LDA run on BTe (space group P-3m1) finished: average volume per atom = 20.2 A^3/atom
HSE12s run on tetragonal Sr₄GeS₅ (space group I4), at p = 2 GPa finished: calculated band gap Eg = 2.94 eV
PBEsol run on trigonal hafnium niobium ruthenium nitride (HfNb₂Ru₃N₆) (space group P312) finished: volumetric mass density = 10.19 g cm⁻³, mean distance to the closest neighbouring atom = 2.175 angstrom, a = 5.018 angstrom, c = 5.613 angstrom, average nearest-neighbor distance at the 6-coordinate Ru site = 2.187 angstrom
HSE06 run on hexagonal Sr-Sn compound SrSn₅ (space group P6/mmm), constrained to the SrIn₅ lattice finished: electronic DOS in a window of about ±0.2 eV centered on the Fermi energy = 0.369 states/eV per atom